First-principles data

GaAl4P2As3 in I-4m2, #119, neutral gallium on the aluminum site (Ga_Al) (next to 2 As and 2 P), 50 atoms/cell by M06-SX => calculated widest gap near the Fermi level 2.342 eV, calculated gap between filled and empty levels 2.342 eV
Ti2GaC MAX phase by r²SCAN+rVV10+SOC => calculated band gap 0.00 eV
BeHgS2 (beryllium mercury sulfide) in Pna2_1, #33, (100) surface, d_slab = 9.6 Å by DFT-HSE06 => ionization potential 6.63 eV
ScTaO4 (scandium tantalum oxide) in Pnc2, #30 by DFT-PBEsol => onset of strong absorption (10 per μm) 4.157 eV, reflectance at 589 nm 17.60 %, refractive index at 589 nm 2.446, extinction coefficient at 589 nm 0.000, refractive index at 193 nm 1.991, extinction coefficient at 193 nm 1.722
Sn2S3Te in Pm, #6 by rVV10 => density of states within about 0.4 eV of the Fermi level 0.245 states/eV per atom
KCdN3O6 in R3, #146, neutral vacancy on the nitrogen sublattice (V_N), 33 atoms per supercell, pure elements as reference by MACE-MPA-0 (machine-learned potential) => formation energy 1.32 eV
intermetallic Ca2ScAg3 in P4/mmm, #123, palladium substitutional on silver (Pd_Ag) (13-fold site), x_Pd = 8.33% by DFT-PBEsol => density of states within about 0.4 eV of the Fermi level 0.697 states/eV per atom
Ga3Al4N7 (gallium aluminum nitride) in Cm, #8, zinc substitutional on gallium (Zn_Ga) (site 1 of 3), 1/6 substitution by DFT-HSE06 => substitution energy 3.20 eV
Hf3ZrNb2N6 (hafnium zirconium niobium nitride) in P-6m2, #187, neutral vacancy on the hafnium sublattice (V_Hf) (site 2 of 2), 48 atoms/cell by DFT-PBEsol => density of states within about 0.4 eV of the Fermi level 0.337 states/eV per atom
Mg7In in C2/m by DFT-HSE06 => density of states within about 0.4 eV of the Fermi level 0.364 states/eV per atom
Hf2Zr3N4 in P-3m1, (10-10) surface, 8.3 Å film by DFT-HSE06 (remark: doubtful: it includes the strain energy of another functional's geometry) => surface energy 2.52 J/m2
PbSnMgSe3 (lead tin magnesium selenide) in C2, #5 by DFT-PBEsol => calculated band gap 0.23 eV
antiferrodistortive SrTiO3, iridium substitutional on strontium (Ir_Sr), 1/8 substitution by PET-OMat-S (machine-learned potential) => substitution energy 10.59 eV
Cs6Ca6SeI17 in Cm, #8 by DFT-r2SCAN => largest spin moment on one atom 0.702 μB
SrPd2Au4 in I4/mmm, neutral Sr vacancy, 28-atom cell by DFT-r2SCAN => density of states within about 0.4 eV of the Fermi level 0.416 states/eV per atom
intermetallic TaRh3(0001) surface in R-3m, #166, d_slab = 17.7 Å by r²SCAN+SOC => work function 4.90 eV
Zr4AuGe (zirconium gold germanide) in P4/mcc, #124 by DFT-r2SCAN => formation energy -0.59 eV/atom
intermetallic Fe5CoPt4 in Pmmm, #47 by DFT-r2SCAN => volume 13.5 Å³/atom
Y2ZrSb3 (yttrium zirconium antimonide) in I4/mmm, #139 by DFT-r2SCAN => lattice constant a 4.298 Å, lattice constant c 18.19 Å
Ti3NbAl2C2 (titanium niobium aluminum carbide) in P3m1, #156, neutral niobium on the titanium site (Nb_Ti) (site 3 of 3), 32 atoms/cell by DFT-PBEsol => density of states within about 0.4 eV of the Fermi level 0.357 states/eV per atom
VMo2C2 in R-3m, (11-20) surface, 5.9 Å film by r²SCAN+SOC => work function 4.06 eV
Pd(111) surface in Fm-3m, #225, d_slab = 13.4 Å by DFT-PBEsol => density of states within about 0.2 eV of the Fermi level 2.310 states/eV per atom
Ti3InN (titanium indium nitride) in C2/m, #12 by SCAN+rVV10 (remark: doubtful: it includes the strain energy of another functional's geometry) => formation energy -1.03 eV/atom
MgCdHgS3 in Imm2, (010) surface, 10.3 Å film by DFT-r2SCAN => surface energy 0.46 J/m2
MgCdSSe(010) surface in Cm, #8, d_slab = 4.2 Å by r²SCAN+D4 => surface energy 0.48 J/m2
intermetallic Nb5Mn4Ru(110) surface in P4/mmm, #123, d_slab = 4.3 Å by DFT-HSE06 => calculated band gap 0.00 eV
intermetallic VCr(111) surface in Fd-3m, #227, d_slab = 10.0 Å by DFT-r2SCAN => surface energy 3.51 J/m2
Mg8Al15Ge (magnesium aluminum germanide) in C2, #5 by DFT-HSE06 => density of states within about 0.4 eV of the Fermi level 0.380 states/eV per atom
Mg2CdZn2Se5 (magnesium cadmium zinc selenide) in I-4m2, #119 by DFT-r2SCAN => hole mass (harmonic mean over directions) 0.449 m_e
intermetallic Ti3AgAl4 in P2/m, #10, neutral vacancy on the aluminum sublattice (V_Al) (next to 2 Ag, 4 Al and 6 Ti), 32 atoms/cell by DFT-r2SCAN => density of states within about 0.4 eV of the Fermi level 0.721 states/eV per atom
LiBa2AgP2 (lithium barium silver phosphide) in P-6m2, #187 by N12 (remark: doubtful) => mean electronic relative permittivity 10.62, long-wavelength refractive index (mean over directions) 3.259
intermetallic Zr3AgZn2 in P4/mmm, #123 by optB86b-vdW => density of states within about 0.4 eV of the Fermi level 0.889 states/eV per atom